First-principles data

AlN, Zr(Al)-Si(Al), charge 0, spin 1, about C1 symmetry, nucleus: N with 1 Si at 1.71 Å, 2 Al at 1.86 to 1.92 Å and 1 Zr at 2.18 Å, 2.18 Å from the atom with the most spin; PBEsol on HSE06 geometries (remark: the sign means little, as η is near 1); ¹⁴N nuclear quadrupole coupling constant: -0.99 MHz
hexagonal BN, Si(B)-C(N), at the measured lattice, charge +1, spin 1/2, about Cs symmetry, nucleus: N with 3 B at 1.43 to 1.46 Å, 3.21 Å from the atom with the most spin, mean of 2 alike; r2SCAN on HSE06 geometries; ¹⁴N nuclear quadrupole coupling constant: -0.18 MHz; ∫(ρ↑ − ρ↓) dV over the atom's Voronoi cell: 0.016 electrons
beta-Si3N4 in P63/m, #176, Ag(Si) defect, charge -2, spin 1/2, about Cs symmetry, nucleus: N with 2 Si at 1.66 to 1.67 Å and 1 Ag at 2.04 Å, 2.04 Å from the atom with the most spin; r2SCAN on HSE06 geometries; ¹⁴N nuclear quadrupole coupling constant: -2.93 MHz; ∫(ρ↑ − ρ↓) dV over the atom's Voronoi cell: 0.291 electrons
GaN, Zn(Ga)-Zn(Ga), charge -1, spin 1/2, about Cs symmetry, nucleus: N with 3 Ga at 1.92 to 1.93 Å and 1 Zn at 2.02 Å, 3.21 Å from the atom with the most spin, mean of 2 alike; PBEsol on HSE06 geometries (remark: the sign means little, as η is near 1); ¹⁴N nuclear quadrupole coupling constant: 0.39 MHz